Simulation summary

HfO2/GaN(0001) interface with a nearby oxygen vacancy, 3.7 Å into the amorphous HfO2 from interface 1, the Ga face, (0001), of GaN against HfO2, at a site bonded to 3 Hf, Fermi level at the VBM of GaN, against O2 molecules / r2SCAN (remark: one site in one model; not checked against measurements) / formation energy (q = 0): 6.48 eV
Hf(NH2)I3 adsorbed on Hf/N-terminated HfN(100) / r2SCAN+rVV10//rev-vdW-DF2 (remark: the same calculation in rev-vdW-DF2 missed its lab check) / formation energy relative to Hf(s), HI(g), NH3(g) and H2(g): -10.09 eV
C(CHCO)CHCHCHCH ring adsorbed on Rh(100) / RPBE//rev-vdW-DF2 (remark: the same calculation in rev-vdW-DF2 missed its lab check) / formation energy E_f with respect to gaseous H2O, CH4 and H2: 8.73 eV
N_O defect near the interface between amorphous SiO2 and the amorphous InGaZnO4 beneath it, 0.3 Å into the amorphous SiO2 from interface 1, at a site bonded to 1 In + 1 Si + 1 Zn, Fermi level at the VBM of amorphous InGaZnO4, against N2 molecules and O2 molecules / r2SCAN (remark: one site in one model; a nearby site is lower; a lower state of another sort isn't counted; includes a wider rearrangement of the stack; not converged with the cell's size; an unsure charge correction; its depth differs with its charge; not checked against measurements) / formation energy (q = +4): 1.77 eV
interstitial O in amorphous InGaZnO4 of low density (5.53 g/cm³), at a site where it rests at charge 0 as a peroxide ion, with O bonded to Zn at 2.00 Å, Ga at 2.05 Å, In at 2.38 Å, and O bonded to Zn at 1.97 Å, Zn at 2.11 Å, Fermi level at the conduction band minimum, against ½O2 / r2SCAN (remark: a learned potential made the glass; not checked against measurements, and a related check on crystals missed; one site in one model; includes a lasting rearrangement of the glass) / defect formation energy, q = -2: -1.03 eV
N vacancy near the interface of Si3N4 on the polar faces of GaN, 0.8 Å into the GaN from interface 2, the N face, (000-1), of GaN against Si3N4, at a site bonded to 3 Ga + 1 Si, Fermi level at the VBM of GaN, against N2 molecules / HSE06 (remark: one site in one model; not converged with the cell's size; not checked against measurements) / formation energy (q = -1): 6.28 eV / formation energy (q = -2): 9.43 eV / formation energy (q = -3): 12.76 eV
Mo replacing Si near the interface of amorphous SiO2 on a single MoS2 layer, 6.9 Å into the amorphous SiO2 from interface 2, at a site bonded to 4 O, Fermi level at the VBM of monolayer MoS2, against bcc Mo and Si / HSE06+D3(BJ) (remark: one site in one model; includes a wider rearrangement of the stack; a hybrid's energy for a metal is a doubtful reference; not checked against measurements) / formation energy (q = -1): 8.63 eV
CNH2 on Al/Ru-terminated RuAl(110) / RPBE//rev-vdW-DF2 (remark: the same calculation in rev-vdW-DF2 missed its lab check) / formation energy E_f with respect to gaseous CH4, NH3 and H2: 1.21 eV
chlorine incorporated in place of oxygen in an amorphous Ga-Zn-O network (Ga-to-Zn ratio of 1 to 1), at an O site originally bonded to Ga at 1.85 Å, Ga at 1.89 Å, Zn at 1.97 Å, Fermi level at the conduction band minimum, against ½Cl2 and ½O2 / HSE06 (remark: a learned potential made the glass; not checked against measurements; one site in one model; includes a lasting rearrangement of the glass) / defect formation energy, q = -1: 2.96 eV
NH2 adsorbed on Mo(110) precovered with 1.1 PhMe per nm², 1.75 nm² cell / RPBE//rev-vdW-DF2 (remark: the same calculation in rev-vdW-DF2 missed its lab check on clean surfaces) / formation energy w.r.t. NH3(g) + H2(g): -0.66 eV
CH3C(CH3)NCCHN adsorbed on Co/Si-terminated CoSi2(110) / optB88-vdW//rev-vdW-DF2 (remark: the same calculation in rev-vdW-DF2 missed its lab check) / formation energy E_f with respect to gaseous CH4, NH3 and H2: 4.77 eV
O-vacancy defect in an a-In-Zn-O film composition of In:Zn = 1:1 (atomic), mean over 7 sites with 2 In + 2 Zn around the O site, Fermi level at the conduction band minimum, against ½O2 / HSE06 (remark: a learned potential made the glass; not checked against measurements) / defect formation energy, q = +2: 2.40 eV
V_O+H complex in a-InSnO with In:Sn = 5:1, mean over sites, Fermi level at the conduction band minimum, against ½O2 and ½H2 / HISS (remark: a learned potential made the glass; not checked against measurements; some of its traps are shallow in r2SCAN, and may ionise in a larger cell; at some sites another trap is over 1 eV lower) / defect formation energy, q = -1: 5.04 eV
interstitial O near the interface of amorphous Al2O3 on amorphous InGaZnO4, 5.0 Å into the amorphous Al2O3 from interface 2, bonded to 2 Al + 1 O at charge 0, bonded to 3 Al at charge -2, Fermi level at the VBM of amorphous InGaZnO4, against O2 molecules / r2SCAN (remark: one site in one model; its depth differs with its charge; not checked against measurements) / formation energy (q = -2): 3.05 eV
H interstitial near the o-Hf0.5Zr0.5O2(100)/a-Al2O3 interface, 0.1 Å into the amorphous Al2O3 from interface 1, bonded to 1 O at charge +1, bonded to 2 Al at charge -1, Fermi level at the VBM of orthorhombic Hf0.5Zr0.5O2, against H2 molecules / HISS (remark: one site in one model; its depth differs with its charge; not checked against measurements) / formation energy (q = -1): 5.71 eV
vacant Si site near the boundary between Al2O3 and a Si(001) substrate, 4.6 Å into the Si from interface 1, the upper (001) face of Si against Al2O3, at a site bonded to 4 Si, Fermi level at the VBM of Si, against Si / HISS (remark: one site in one model; a nearby site is lower; a lower state of another sort isn't counted; includes a wider rearrangement of the stack; not converged with the cell's size; not checked against measurements) / formation energy (q = 0): 3.80 eV / formation energy (q = -1): 5.18 eV
Si on C's site near the interface of nitrided SiO2 on 4H-SiC(11-20), 6.8 Å into the 4H-SiC from interface 2, at a site bonded to 4 Si, Fermi level at the VBM of 4H-SiC, against Si and graphite / HISS (remark: one site in one model; not checked against measurements) / formation energy (q = +2): 3.93 eV / formation energy (q = +1): 3.92 eV / formation energy (q = 0): 4.37 eV
Si-terminated HfSi(210) (lattice constants b < c < a) with adsorbed COOH / RPBE//rev-vdW-DF2 (remark: the same calculation in rev-vdW-DF2 missed its lab check) / formation energy E_f with respect to gaseous H2O, CH4 and H2: 2.08 eV
atomic H on the (111) facet of NiSi terminated by both Ni and Si, precovered with 1.7 CH2CHCH2 per square nanometre, 1.16 nm² cell / RPBE//rev-vdW-DF2 (remark: the same calculation in rev-vdW-DF2 missed its lab check on clean surfaces) / E_f [reference species: H2(g)]: -0.52 eV / weakening of adsorption relative to the clean surface (positive if weaker): 0.01 eV
NH2 adsorbed on Ru/Si-terminated CsCl-type RuSi(110) precovered with 14.4 Si per nm², 0.97 nm² cell / rev-vdW-DF2 (remark: this method missed its lab check on clean surfaces; the surface itself rearranges) / formation energy w.r.t. NH3(g) + H2(g): -0.59 eV / weakening of adsorption relative to the clean surface (positive if weaker): -0.28 eV
missing O atom near the interface of amorphous HfO2 with amorphous Al2O3, 0.9 Å into the amorphous HfO2 from interface 1, at a site bonded to 1 Al + 2 Hf, Fermi level at the VBM of amorphous HfO2, against O2 molecules / HSE06 (remark: one site in one model; a nearby site is lower; a lower state of another sort isn't counted; not checked against measurements) / formation energy (q = +1): 3.19 eV
O interstitial near the o-Hf0.5Zr0.5O2(100)/a-SiO2 interface, 5.6 Å into the orthorhombic Hf0.5Zr0.5O2 from interface 2, bonded to 2 Hf + 1 O at charge 0, bonded to 2 Hf + 1 Zr at charge -2, Fermi level at the VBM of orthorhombic Hf0.5Zr0.5O2, against O2 molecules / HSE06 (remark: one site in one model; not checked against measurements) / formation energy (q = 0): 1.60 eV / formation energy (q = -1): 4.48 eV / formation energy (q = -2): 6.24 eV
N-vacancy defect near the interface between Si3N4 and Si(111), 1.2 Å into the amorphous Si3N4 from interface 1, at a site bonded to 3 Si, Fermi level at the VBM of Si, against N2 molecules / HSE06 (remark: one site in one model; the defect moves or rebonds away from this site; not checked against measurements) / formation energy (q = +1): 2.44 eV
CH2CH(CH)O adsorbed on the Ir(100) surface / optB88-vdW//rev-vdW-DF2 (remark: the same calculation in rev-vdW-DF2 missed its lab check) / formation energy E_f with respect to gaseous CH4, H2O and H2: 2.37 eV
COH(ads) on NiAl(100) with Al termination / r2SCAN+rVV10//rev-vdW-DF2 (remark: the same calculation in rev-vdW-DF2 missed its lab check; some starts fell apart, so it may be short-lived) / formation energy E_f with respect to gaseous CH4, H2O and H2: 1.94 eV
Ge vacancy near the SiO2/strained Si0.75Ge0.25(110) interface (in-plane lattice parameter of Si), 4.8 Å into the Si0.75Ge0.25 from interface 1, at a site bonded to 1 Ge + 3 Si, Fermi level at the VBM of Si0.75Ge0.25, against Ge / HISS (remark: one site in one model; the carrier is trapped on other atoms nearby; not checked against measurements) / formation energy (q = -1): 4.67 eV
O vacancy near the interface of orthorhombic HfO2(100) on amorphous SiO2, 0.3 Å into the orthorhombic HfO2 from interface 1, at a site bonded to 2 Hf + 1 Si, Fermi level at the VBM of orthorhombic HfO2, against O2 molecules / r2SCAN (remark: one site in one model; not checked against measurements) / formation energy (q = +2): -0.27 eV / formation energy (q = 0): 5.62 eV / formation energy (q = -1): 9.80 eV / formation energy (q = -2): 14.15 eV
interstitial O near the interface of amorphous Al2O3 on β-Ga2O3(-201), 0.7 Å into the β-Ga2O3 from interface 1, bonded to 3 Ga at charge +1, bonded to 3 Ga at charge -2, Fermi level at the VBM of β-Ga2O3, against O2 molecules / r2SCAN (remark: one site in one model; not converged with the cell's size; its depth differs with its charge; not checked against measurements) / formation energy (q = -2): 6.50 eV
interstitial oxygen in amorphous indium gallium zinc oxide (In:Ga:Zn = 2:1:1), at a site where it rests at charge 0 as a peroxide ion, with O bonded to In at 2.18 Å, Ga at 2.19 Å, In at 2.24 Å, and O bonded to In at 2.11 Å, Fermi level at the conduction band minimum, against ½O2 / HSE06 (remark: a learned potential made the glass; not checked against measurements, and a related check on crystals missed; a single hole may be bound too weakly; one site in one model; a lower form of another sort isn't counted) / defect formation energy, q = -1: 0.78 eV
Al(N(CH3)2)(C2H5) adsorbed on the Al-terminated (110) surface of D0₂₃ ZrAl3 / RPBE//rev-vdW-DF2 (remark: the same calculation in rev-vdW-DF2 missed its lab check) / formation energy relative to Al(s), CH4(g), NH3(g) and H2(g): 2.81 eV
HCO adsorbed on Ru(0001) precovered with 1.3 hfac per nm², 1.59 nm² cell, hfac: hexafluoroacetylacetonate / rev-vdW-DF2 (remark: this method missed its lab check on clean surfaces) / formation energy E_f with respect to gaseous CH4, H2O and H2: 1.13 eV
SiH2CH3 adsorbate on the Co/Si-terminated CoSi(100) slab with a pre-existing Si adlayer of 13.7 atoms nm⁻², 1.17 nm² cell / rev-vdW-DF2 (remark: this method missed its lab check on clean surfaces) / formation energy E_f with respect to gaseous CH4, SiH4 and H2: -0.60 eV / weakening of adsorption relative to the clean surface (positive if weaker): 0.42 eV